Simulation summary

| compound | symmetry | case | functional | result |
|---|---|---|---|---|
| NbCoMo4 | Cmmm, orthorhombic | - | TM | density of states within about 0.2 eV of the Fermi energy 0.934 states/eV per atom; near-EF spin polarization 14.92 %; largest on-site spin moment 1.576 Bohr magnetons |
| TiMo | Cmm2, orthorhombic | - | DFT (r2SCAN) | density of states within about 0.2 eV of the Fermi energy 1.241 states/eV per atom; direction-averaged ωp 4.803 eV; direction-averaged ρλ 8.357 10⁻¹⁶ Ω m² |
| Ta3Mo2 | I4/mmm | - | HSEsol | density of states within about 0.2 eV of the Fermi energy 0.746 states/eV per atom |
| beta-W-type Nb3In | - | (110)-plane biaxial strain: +1% | DFT (PBEsol) | density of states within about 0.2 eV of the Fermi energy 1.466 states/eV per atom; elastic strain energy -0.644 meV atom⁻¹; mean in-plane stress (negative in compression) 0.360 GPa |
| Ta4WTi | P4/mmm, tetragonal | - | hybrid DFT (HSE06) | density of states within about 0.2 eV of the Fermi energy 1.126 states/eV per atom |
| VTa2 | P-3m1, trigonal | in the unit cell of VMo2 | hybrid DFT (HSE06) | density of states within about 0.2 eV of the Fermi energy 1.041 states/eV per atom; Fermi velocity averaged over the Fermi surface 3.752 10⁵ m/s |
| Mg2Hf2AsP3 | Pm, monoclinic | under an applied pressure of 1.5 GPa | DFT (PBEsol) | density of states within about 0.2 eV of the Fermi energy 0.183 states/eV per atom |
| Pt2CuAu | I4/mmm, tetragonal | - | HSE12s | density of states within about 0.2 eV of the Fermi energy 0.419 states/eV per atom; Fermi velocity averaged over the Fermi surface 6.634 10⁵ m/s |